Formula  System  Theory  Remark  Transition level above valence band of amorphous In2O3 (+1/0) [eV]
oxygen-vacancy–sulfur complex near the interface of an amorphous HfO₂ film on amorphous In₂O₃  2.4 Å deep in a-In₂O₃, measured from interface 1  HSE  one site in one model; a metastable level; the glass itself may hold the carrier; includes a wider rearrangement of the stack; its depth differs with its charge; this method missed its lab check  0.96